## SrMg2P2 [P-3m1], +2.4% uniaxial strain along [0001]
LDA results
strain energy: 3.741 meV atom⁻¹
applied uniaxial stress (σ > 0 for tension): 2.237 GPa

## GeO2 (germanium dioxide) [Ima2, no. 46], uniaxially strained by -1% along [100]
PET-OMat-S (machine-learned potential) results
strain energy: 0.259 meV atom⁻¹
applied uniaxial stress (σ > 0 for tension): -0.402 GPa

## Zn7Se4S2Te [Cm], +3.6% shear strain between [001] and [010]
Stillinger-Weber (force field) results
strain energy: 3.585 meV atom⁻¹
σ_shear: 1.398 GPa

## beryllium magnesium cadmium telluride (BeMgCd2Te4) [P-42m, no. 111], -0.8% (001) biaxial strain
PBEsol results
strain energy: 0.613 meV atom⁻¹
average of the two in-plane principal stresses (tension taken as positive): -0.405 GPa

## t-hafnium oxide, +1.5% (110) biaxial strain
PET-OMAD-S (machine-learned potential) results
strain energy: 5.959 meV atom⁻¹
average of the two in-plane principal stresses (tension taken as positive): 5.655 GPa

## rhombohedral potassium niobate [R3m, no. 160], -2% (0001) biaxial strain
PBEsol results
strain energy: 9.778 meV atom⁻¹
average of the two in-plane principal stresses (tension taken as positive): -6.289 GPa

## Al5As2P3 [R3m, no. 160], +1.5% (0001) biaxial strain
SCAN+rVV10 results
strain energy: 5.978 meV atom⁻¹
average of the two in-plane principal stresses (tension taken as positive): 2.759 GPa

## lanthanum yttrium sulfide (La3YS6) [P3m1, no. 156], -0.5% (11-20) biaxial strain
GAM results
strain energy: 0.422 meV atom⁻¹
average of the two in-plane principal stresses (tension taken as positive): -0.287 GPa

## chromium aluminum boride (Cr2AlB) [P63/mmc, no. 194], uniaxially strained by -1.6% along [11-20]
SevenNet-0 (machine-learned potential) results
strain energy: 1.117 meV atom⁻¹
applied uniaxial stress (σ > 0 for tension): -2.067 GPa

## zinc blende mercury selenide, -2% (110) biaxial strain
SCAN results
strain energy: 5.418 meV atom⁻¹
average of the two in-plane principal stresses (tension taken as positive): -1.482 GPa

## B3 beryllium telluride, -1.2% (110) biaxial strain
r2SCAN+D3(BJ) results
strain energy: 3.310 meV atom⁻¹
average of the two in-plane principal stresses (tension taken as positive): -1.774 GPa

## RuIr5 [Cmmm], +2% biaxial strain in the (001) plane
SevenNet-l3i5 (machine-learned potential) results
strain energy: 11.88 meV atom⁻¹
average of the two in-plane principal stresses (tension taken as positive): 6.224 GPa

## AlB3N4 [Cm, no. 8], uniaxially strained by +0.8% along [100]
GFN1-xTB (tight binding) results
remark: doubtful: it relaxed to a cell whose proportions differ from the given one's by over 8%
strain energy: 0.141 meV atom⁻¹
applied uniaxial stress (σ > 0 for tension): 0.575 GPa

## monoclinic wolframite scandium niobate, +3% equibiaxial strain in (001), other strain components zero
r2SCAN-L results
strain energy: 23.28 meV atom⁻¹
average of the two in-plane principal stresses (tension taken as positive): 10.66 GPa

## SnGeSi [P-3m1, no. 164], +4.5% equibiaxial strain in (0001), other strain components zero
GFN1-xTB (tight binding) results
strain energy: 40.33 meV atom⁻¹
average of the two in-plane principal stresses (tension taken as positive): 5.511 GPa

## La2AsTe [R-3m, no. 166], +0.5% (11-20) biaxial strain
PET-OMat-S (machine-learned potential) results
strain energy: 0.537 meV atom⁻¹
average of the two in-plane principal stresses (tension taken as positive): 0.533 GPa

## K2HOCl [P21/m], +2% uniaxial strain along [001]
MACE-MPA-0 (machine-learned potential) results
strain energy: 0.326 meV atom⁻¹
applied uniaxial stress (σ > 0 for tension): 0.208 GPa

## moganite (SiO2) [C2/c], +0.5% biaxial strain in the (010) plane
r2SCAN results
strain energy: 0.176 meV atom⁻¹
average of the two in-plane principal stresses (tension taken as positive): 0.434 GPa

## rock salt zinc oxide [Fm-3m, no. 225], uniaxially strained by -1.5% along [001]
PET-MAD-S 1.6 (machine-learned potential) results
strain energy: 0.983 meV atom⁻¹
applied uniaxial stress (σ > 0 for tension): -2.257 GPa

## AlTe (aluminum monotelluride) [R-3m, no. 166], +1.5% (0001) biaxial strain
r2SCAN+D3(BJ) results
strain energy: 3.824 meV atom⁻¹
average of the two in-plane principal stresses (tension taken as positive): 1.275 GPa

## zinc blende cadmium telluride, strained +1.5% in shear between [110] and [001]
PET-OMAD-S (machine-learned potential) results
strain energy: 0.435 meV atom⁻¹
σ_shear: 0.281 GPa

## In4As3Sb [R3m, no. 160], -1.5% (0001) biaxial strain
N12 results
strain energy: 4.670 meV atom⁻¹
average of the two in-plane principal stresses (tension taken as positive): -1.669 GPa

## Ag2CdI4 [I-42m], -2.4% biaxial strain in the (100) plane
GFN1-xTB (tight binding) results
strain energy: 2.202 meV atom⁻¹
average of the two in-plane principal stresses (tension taken as positive): -0.406 GPa

## CdZnSe2 [P-4m2], -1% biaxial strain in the (001) plane
Stillinger-Weber (force field) results
strain energy: 1.646 meV atom⁻¹
average of the two in-plane principal stresses (tension taken as positive): -1.060 GPa